{"formula": "interstitial O in amorphous In-Ga-Zn oxide (In:Ga:Zn = 3:2:1)", "case": "at a site where it rests at charge 0 as a peroxide ion, with O bonded to Ga at 1.88 Å, In at 2.26 Å, and O bonded to In at 2.10 Å, In at 2.24 Å", "xc": "HISS", "remark": "a learned potential made the glass; not checked against measurements, and a related check on crystals missed; a single hole may be bound too weakly; one site in one model", "(1-/0) level's depth below the conduction band minimum [eV]": 0.28, "(2-/1-) level's depth below the conduction band minimum [eV]": 2.19, "(1-/0) level relative to the valence band maximum [eV]": 3.10, "(2-/1-) level relative to the valence band maximum [eV]": 1.19}
{"formula": "hydrogen interstitial defect in a-In-Zn-O, In/Zn = 2/1", "case": "S8 (168-atom structural model)", "xc": "HSE06 + transition-state theory with r2SCAN prefactors", "remark": "a learned potential made the glass; the activation energy is too high, to judge by measurements; corrected for the glass's own relaxation", "log₁₀(D₀ / cm² s⁻¹) for charge state +1, 100–400 °C": -1.0}
{"formula": "the reaction CH4* → CH3* + H* on Si-terminated Mo3Si(110) precovered with 7.4 CH3 per nm²", "case": "1.35 nm² cell", "xc": "harmonic transition-state theory on optB88-vdW//rev-vdW-DF2", "remark": "the same calculation in rev-vdW-DF2 missed its lab check on clean surfaces' barriers; the layer has a lower arrangement that the search missed; the barrier may be too high, as the path starts above the reactants' lowest state; the layer rearranges into a higher form than its reference, and a lower one may exist", "log10 of the rate constant of the forward reaction in s⁻¹ at 200 °C": -3.9, "log10 of the rate constant of the forward reaction in s⁻¹ at 300 °C": -1.6, "log10 of the rate constant of the forward reaction in s⁻¹ at 400 °C": 0.1, "log10 of the unblocked reaction probability per gas-surface encounter at 300 °C (no blocking by the layer)": -12.8}
{"formula": "Na solute at the Cu(111)∥bcc-Ta(110) CSL interface", "case": "areal solute density 1/0.78 nm⁻², commensurate 14:10 surface cells, θ = 10.2°, ε(Ta) = 3.1%, -2.7%", "xc": "PBEsol", "remark": "the same calculation in r2SCAN missed its lab check; an idealized interface, with no sites tried inside the Ta; the conductor would break within itself first", "Rice-Wang embrittlement energy per solute atom, signed negative for embrittlers and positive for cohesion enhancers, solute ending up on the Ta fracture surface [eV]": -2.47}
{"formula": "β-Si3N4(0001) with 6.0 F and 6.0 NH per nm²", "case": "band of the Si-F stretch of F bonded to Si (mixed with the antisymmetric Si-N stretch of NH bonded to two Si; motion of the slab's own bonds; 9 modes per cell), cell area 1.5 nm²", "xc": "r2SCAN+rVV10", "remark": "not checked against measurements", "infrared intensity I⊥ (per cell, field perpendicular to the surface plane) [km/mol]": 280}
{"formula": "Si3N4 on the polar faces of GaN", "case": "Ga atom (bonded to 4 N at 1.85 to 1.99 Å; 2.5 Å from the defect's centre; 1.6 Å into the GaN from the interface at the N face (000-1) of GaN) at a Si dangling bond (backed by three N) (charge +1; 0.6 Å into the amorphous Si3N4 from the interface at the N face (000-1) of GaN) in a stack", "xc": "PBEsol ΔSCF on HSE06 geometries", "remark": "atoms' shifts narrowly missed their lab check; one small model of the interface", "Ga 2p core-level shift relative to the mean binding energy inside defect-free GaN [eV]": 0.85, "initial-state term of the Ga 2p XPS chemical shift, measured from the mean peak position within the GaN layer of the defect-free model [eV]": 0.94, "screening part of ΔBE(Ga 2p) vs. avg. BE inside defect-free GaN [eV]": -0.09}
{"formula": "fluorinated (-111) facet of m-HfO2 carrying 18.3 F per nm²", "case": "one impact of a neutral 25 eV Br atom, impinging normally, impact parameters 1.14 Å (F, 1.0 Å above the top) and 1.30 Å (Hf, 0.5 Å below the top), slab 0 K, at the peak-force instant for the projectile", "xc": "PBEsol on r2SCAN geometries", "remark": "not checked against measurements; one trajectory, not a mean", "E_pot − E_pot(slab at rest, projectile at ∞) [eV]": 10.38}
{"formula": "H/Ge(111) at a coverage of one H on every top-layer Ge atom", "case": "etch step (*Ge)GeH(OH)2 → *GeH + Ge(OH)2(g) (Ge(OH)2 leaving), 1.25 nm² surface cell", "xc": "transition-state theory on RPBE//r2SCAN+rVV10", "remark": "r2SCAN+rVV10 missed its lab check on barriers", "lg(k/s⁻¹) for surmounting the energy barrier at 25 °C": -13.8, "lg(k/s⁻¹) for surmounting the energy barrier at 250 °C": -2.1, "lg(k/s⁻¹) for surmounting the energy barrier at 600 °C": 4.2}
{"formula": "initially bare rutile TiO2(110), after replacing 7.8 O per nm² by S", "case": "1.15 nm² surface cell", "xc": "r2SCAN+rVV10", "remark": "from a provisional projection; sensitive to the slab's thickness", "mean ICOHP per S–Ti bond, added S with 3 Ti neighbours [eV]": -3.11, "mean S-Ti bond order (ICOBI) for added S bonded to 3 Ti": 0.65}
{"formula": "an extra Ar atom in amorphous MoN", "case": "mean over cells, most stable site half filled in equilibrium with ideal Ar gas", "xc": "r2SCAN", "remark": "not checked against measurements; the glass itself settled at a site, which makes this unsure; a most stable site has a host atom moved to another place, and a lower one may have been missed; a site's energy may be too low, if the glass itself settled; a learned potential made the glass", "gas pressure at 25 °C as log₁₀(p/bar)": 65.9, "gas pressure at 100 °C as log₁₀(p/bar)": 54.0, "gas pressure at 400 °C as log₁₀(p/bar)": 32.8}
{"formula": "bond scission in CH2N* forming HCN* + H* on Al-terminated θ-CuAl2(001) after preadsorption of 8.2 N atoms nm⁻²", "case": "surface cell area 1.46 nm²", "xc": "r2SCAN+rVV10//rev-vdW-DF2", "remark": "the same calculation in rev-vdW-DF2 missed its lab check on clean surfaces' barriers; the layer has a lower arrangement that the search missed; the surface itself rearranges; the layer rearranges into a higher form than its reference, and a lower one may exist; the search may have missed a lower arrangement of the layer; may include a further rebuilding of the surface", "change in apparent activation energy relative to the clean surface, both measured from the gas phase [eV]": -0.90}
{"formula": "magnesia (MgO)", "case": "migration of the Mn interstitial, path: the lowest for long-range travel, charge +2", "xc": "PBEsol", "remark": "not checked against measurements", "migration barrier [eV]": 0.72}
{"formula": "elementary step Al(CH2CHCH2)I* + * → Al(CH2CHCH2)* + I* on NiAl(100) with Al termination", "xc": "rev-vdW-DF2", "remark": "this method puts whole depositions too far uphill", "reaction energy for separately adsorbed reactants and products [eV]": -0.32}
{"formula": "an intermediate of the gas-phase protolysis W(OH)3Br2 + H2O → W(OH)4Br + HBr", "case": "doublet, whose only reacting bonds are the old H-O and the new W-O", "xc": "ωB97X-D3(BJ)", "r_W–Br (bond cleaved in the reaction) [Å]": 3.95, "Mayer bond order (MBO) of the W–Br bond cleaved during the reaction": 0.07, "r_H–O (bond cleaved in the reaction) [Å]": 1.04, "Mayer bond order (MBO) of the H–O bond cleaved during the reaction": 0.76, "d(W–O) for the bond formed by the reaction [Å]": 2.16, "Mayer bond order (MBO) of the W–O bond created during the reaction": 0.47}
{"formula": "step CH3OH* → CH2OH* + H* on DMPD-precovered Ru(10-15) (1.2 DMPD/nm²)", "case": "1.69 nm² cell, dmpd: 2,4-dimethylpentadienyl", "xc": "optB88-vdW//rev-vdW-DF2", "remark": "the same calculation in rev-vdW-DF2 missed its lab check on clean surfaces' barriers", "Ea from the adsorbed reactant [eV]": 0.57, "reverse Ea relative to isolated adsorbed products [eV]": 0.93}
{"formula": "non-crystalline Nb3Al", "case": "quenched from the melt", "xc": "PBEsol", "remark": "not fully relaxed; a learned potential made the glass", "electronic DOS N(εF) per atom [states/(eV atom)]": 0.86, "energy above the Pm-3n crystal [eV/atom]": 0.201}